Calculations on the reaction Ti-O + H2 → Ti-H + H-O of one molecule with one Ti-O bond in SrTiO₃ with an amorphous structure (at one 1.74 Å bond picked as typical, with the attacked Ti bonded to 5 O, and the leaving O to 1 Ti and 3 Sr at angles of 111°, 127° and 142° to the bond) with r²SCAN+rVV10 (remark: barely checked against measurements; a learned potential made the glass; other bonds change too; probably about 0.2 eV too low, to judge by coupled cluster on molecules; the search is unsure in glasses with a metal; reducing the cations instead may be far more favourable; includes the molecule's move from another atom, where it may react more easily; the attacked bond doesn't fully break) yield an Ea (from the molecule's lowest state next to the bond) of 1.07 eV.
With RPBE//r²SCAN+rVV10, we obtain for the reaction PH2C(CH3)3(g) → PHC(CH3)3* + H* (dissociative adsorption; PHC(CH3)3 goes to the Ga atom and H to the As atom) at two bonded surface atoms (bare Ga and bare As) on clean GaAs(110) (1.35 nm² cell) (remark: r2SCAN+rVV10 missed its lab check on barriers) an Ea from the adsorbed state of 1.40 eV, an apparent barrier referenced to separated reactants of 1.17 eV and an activation energy of the reverse reaction of 0.87 eV.
Calculations on the reaction O-H* + Al(iBu)3 → O-Al(iBu)2* + isobutane (first ligand exchange) on α-cristobalite SiO2(101) with 4.9 single silanols per nm² (1.63 nm² cell) with HSE06-D3(BJ)//r²SCAN+rVV10 (remark: r2SCAN+rVV10 missed its lab check on barriers) yield an activation energy Ea measured from the adsorbed state of 0.52 eV, an E(TS) − E(separated reactants) of -0.96 eV, a reverse barrier from the adsorbed products of 1.99 eV and an overall kinetic barrier (largest E_later − E_earlier over all pairs of states, counting desorption) of 0.52 eV.
With r²SCAN+rVV10, we obtain for the reaction AlMe3 → AlMe2* + Me* (dissociative adsorption) on bare wz-ZnO(10-10) surface (1.34 nm² cell) (remark: this method missed its lab check on barriers) an Ea from the adsorbed state of 1.33 eV, an apparent barrier referenced to separated reactants of -1.14 eV, an activation energy of the reverse reaction of 0.13 eV and an overall energy barrier (largest rise from any state to a later one) of 1.33 eV.
Calculations on the etch step H2O2(g) → H2O (near the surface, with no covalent bond to it) + O (on the site's own Si and its neighbour H), with the surface's Si-H parted (the first reaction of H2O2 near the Si-Si back bond of (*Si)(*SiH)2SiH) on Si(110), with one H on each top Si atom (1.25 nm² cell) with HSE06-D3(BJ)//r²SCAN+rVV10 (remark: r2SCAN+rVV10 missed its lab check on barriers; another bond may react more easily) yield an Ea (from the adsorbed state) of 1.21 eV, a ΔE‡ measured from the separated reactants of 1.03 eV, a reverse barrier height of 5.46 eV and an overall energy barrier (largest rise from any state to a later one) of 1.21 eV.
Calculations on the etch step (*Ge)2Ge(OH)2 + H2O(g) + NH3(g) → (*Ge)Ge(OH)3 + *GeH + NH3(g) (H2O breaking the Ge-Ge back bond, with NH3 as the proton's relay; once the site has reacted with 1 H2O) on slab of Ge(111) whose top-layer atoms are each capped with one H (1.25 nm² cell) with HSE06-D3(BJ)//r²SCAN+rVV10 with a ωB97M-V cluster correction (remark: r2SCAN+rVV10 missed its lab check on barriers; a higher saddle may lie on the way; the saddle covers only a later part of the step) yield an Ea (from the adsorbed state) of 2.09 eV and a ΔE‡ measured from the separated reactants of 1.19 eV.
With HSE06-D3(BJ)//r²SCAN+rVV10, we obtain for the reaction SH* → S* + H* (decomposition of an adsorbed fragment; the group's H moves to a surface Sb atom that is three or more bonds from its site, and its S atom bonds to a surface Sb atom that is bonded to its site) at two bonded surface atoms (Ga-SH and Sb-H) on otherwise adsorbate-free GaSb(110) surface (1.58 nm² cell) (remark: r2SCAN+rVV10 missed its lab check on barriers) an Ea of 1.97 eV and an activation energy of the reverse reaction of 0.11 eV.
With rev-vdW-DF2 on r²SCAN+rVV10 geometries, we obtain for the reaction Si-O + NH3 → Si-NH2 + H-O of one molecule with one Si-O bond in La₂Si₂O₇ with an amorphous structure (at one 1.61 Å bond picked as typical, with the attacked Si bonded to 4 O, and the leaving O to 1 Si and 2 La at angles of 95° and 139° to the bond) (remark: barely checked against measurements; a learned potential made the glass; other bonds change too; probably about 0.2 eV too low, to judge by coupled cluster on molecules; the search is unsure in glasses with a metal; includes the molecule's move from another atom, where it may react more easily; the attacked bond doesn't fully break) an Ea (from the molecule's lowest state next to the bond) of 2.02 eV.
With rev-vdW-DF2//r²SCAN+rVV10, we obtain for the reaction Ge (adatom) + Si (top layer) → Ge (top layer) + Si (adatom) (an adatom's exchange into the top layer) on clean Si(001)-2×1, strained by +3.0% in its plane (2.51 nm² cell) (remark: not checked against measurements; a bare dimer is flat rather than buckled in some state; its electronic state is in doubt; on this stretched face a flat dimer may be lower) an activation barrier, largest rise from a minimum to a saddle of 1.47 eV.
With RPBE//r²SCAN+rVV10, we obtain for the ligand transfer F* + GeCl4 → Cl* + GeFCl3, which hands Cl to a top Zn atom (originally bonded to 5 F) on ZnF₂ (110) (1.65 nm² cell) (remark: r2SCAN+rVV10 missed its lab check on barriers) an Ea from the adsorbed state of 0.57 eV, an energy of the TS referenced to the separated reactants of 0.92 eV and a reverse barrier from the adsorbed products of 0.16 eV.
With HSE06-D3(BJ)//r²SCAN+rVV10, we obtain for the reaction SiH3* + H* → SiH2* + H2(g) (elimination from an adsorbed fragment; the group's H leaves with the other site's H) at the two atoms of one dimer (Si-SiH3 and Si-H) on otherwise H-covered 3C-SiC(001)-2×1 (1.52 nm² cell) (remark: not checked against measurements) an Ea of 2.99 eV.
Calculations on the reaction OH* + AcOH → OAc* + H2O (surface group's replacement) on hydroxylated anatase TiO2(001), with 4.7 terminal OH per nm² (1.28 nm² cell) with ωB97M-V//r²SCAN+rVV10 (remark: not checked against measurements; a higher saddle may lie on the way; the saddle covers only a later part of the step) yield an Ea from the adsorbed state of 0.24 eV, an apparent barrier referenced to separated reactants of -0.62 eV and an overall kinetic barrier for reaction and desorption (largest cumulative climb between any state and a later one) of 0.76 eV.
Calculations on the etch step (*N)SiF3 + HF(g) → *NH + SiF4(g) (HF breaking the last Si-N back bond, with a neighbouring group of the surface as the proton's relay; once the site has reacted with 2 HF; the site also has a dative bond to *NH2) on a-Si₃N₄ surface model with 4.3 NH₂ sites and 4.3 NH sites per nm² (at the Si that starts bonded to F at 1.61, F at 1.61, F at 1.63, N at 1.73 and N at 2.15 Å, whose 1.73 Å bond breaks, 1.16 nm² cell) with HSE06-D3(BJ)//r²SCAN+rVV10 (remark: r2SCAN+rVV10 missed its lab check on barriers; a barrierless path may exist; a lower path may exist; its edge-sharing tetrahedra may be unusually reactive; one patch of a glass that a learned potential made; one site of one small amorphous model; the saddle covers only part of the step; the surface is metastable, as it has a lower form) yield an Ea (from the adsorbed state) of 2.50 eV, a ΔE‡ measured from the separated reactants of 1.66 eV and a reverse energy barrier ΔE‡ relative to an intermediate of 2.81 eV.
Calculations on the etch step (*C)3CF + HF(g) → (*C)2CF2 + *CH (HF breaking the C-C back bond) on diamond(111) with one F on each top C atom (0.88 nm² cell) with HSE06-D3(BJ)//r²SCAN+rVV10 with a ωB97M-V cluster correction (remark: r2SCAN+rVV10 missed its lab check on barriers) yield an Ea (from the adsorbed state) of 10.50 eV, a ΔE‡ measured from the separated reactants of 10.43 eV, a reverse barrier height of 2.23 eV and an overall energy barrier (largest rise from any state to a later one) of 10.50 eV.
With RPBE//r²SCAN+rVV10, we obtain for the etch step O3(g) → O (on 1 S) + O2 (near the surface, with no covalent bond to it) (O3 breaking its O-O bond) on 1L MoS₂ (1.40 nm² cell) (remark: not checked against measurements; a spin crossing wasn't calculated) an Ea from the adsorbed state of 0.70 eV, an energy of the TS referenced to the separated reactants of 0.80 eV and an overall barrier (largest rise from any state to a later one) of 0.80 eV.
Calculations on the etch step *TaOF + *F → TaOF2(g) (the Ta is an adatom, and takes F from the terrace) on Ta(110) with 3.3×10¹⁴ F/cm² on its terrace (1.23 nm² cell) with RPBE//r²SCAN+rVV10 (remark: not checked against measurements; its electronic state is in doubt) yield an Ea of 1.05 eV and a reverse barrier from the adsorbed products of 0.09 eV.
Calculations on the reaction O-H* + TiCl4 → O-TiCl3* + HCl (first ligand exchange) on chlorinated α-Al2O3(0001), with 5.1 terminal Cl and 5.1 bridging OH per nm² (1.37 nm² cell) with HSE06-D3(BJ)//r²SCAN+rVV10 (remark: r2SCAN+rVV10 missed its lab check on barriers) yield an activation energy Ea measured from the adsorbed state of 1.91 eV, an E(TS) − E(separated reactants) of 1.53 eV, a reverse activation barrier, highest minimum-to-saddle-point rise of 0.29 eV and an overall kinetic barrier (largest E_later − E_earlier over all pairs of states, counting desorption) of 1.91 eV.
With r²SCAN+rVV10, we obtain for the reaction WF6 → WF5* + F* (dissociative adsorption) on clean Re(0001) (1.05 nm² cell) (remark: this method missed its lab check on barriers; a barrierless path may exist; a higher saddle may lie on the way; the saddle covers only a later part of the step) an energy barrier measured from the start of the path of 0.02 eV, an apparent barrier referenced to separated reactants of -1.24 eV and an overall energy barrier (largest rise from any state to a later one) of 0.02 eV.
With RPBE//r²SCAN+rVV10, we obtain for the ligand transfer F* + HCOOH → HCOO* + HF, which hands HCOO to a top Hf atom (originally bonded to 6 F) on HfF₄ (100) (1.52 nm² cell) (remark: r2SCAN+rVV10 missed its lab check on barriers) an Ea from the adsorbed state of 1.31 eV, an energy of the TS referenced to the separated reactants of 0.65 eV and a reverse barrier from the adsorbed products of 0.35 eV.
With r²SCAN+rVV10, we obtain for the reaction O-H* + SnBr4 → O-SnBr3* + HBr (first ligand exchange) on hydroxylated m-HfO₂(-111) with 2.3 terminal and 2.3 bridging OH per nm² (1.31 nm² cell) (remark: this method missed its lab check on barriers; a lower path may exist) an Ea from an intermediate of 1.16 eV, an E(TS) − E(separated reactants) of -0.76 eV, an Eb,rev from an intermediate state of 1.29 eV and an overall kinetic barrier (largest E_later − E_earlier over all pairs of states, counting desorption) of 1.53 eV.
With PBE0-D3(BJ) on r²SCAN+rVV10 geometries, we obtain for the reaction Si-O + CH3OH → Si-OCH3 + H-O of one molecule with one Si-O bond in amorphous SiOCN with 11% H (modelled as Si40O40N18C10H14) (at the bond with the lowest transition state found) (remark: barely checked against measurements; the glass is a bond-switching model; probably about 0.2 eV too low, to judge by coupled cluster on molecules) an Ea (from the molecule's lowest state next to the bond) of 0.94 eV.